formula; space group; method; result
CaSrO4; C2/m; GW (G0W0@r²SCAN); calculated smallest direct gap 5.482 eV
CdBa2As2; Ibam; DFT-HSE06; calculated smallest direct gap 1.511 eV
Pd4Zr3Sb4; I-42m; DFT-HSE06; calculated smallest direct gap 1.373 eV
Rh2MnS4; Fd-3m; DFT-HSE06; "calculated smallest direct gap 1.931 eV; largest spin moment on one atom 4.386 μB"